Crystal & Case & Method & Remark & Y 3d core-level shift relative to the same site in the perfect crystal [eV] & ΔE_B(Y 3d) relative to the perfect-crystal Y site average [eV] \\
\hline
bixbyite Y2O3 & V_O–V_Y, charge -1, on the Y site with 6 O at 2.25 to 2.33 Å, atom: Y with 5 O at 2.14 to 2.28 Å, 2.5 Å from the defect & HSE06 ΔSCF on r2SCAN geometries & such values missed their lab check, which had only other elements & 0.23 & 0.21 \\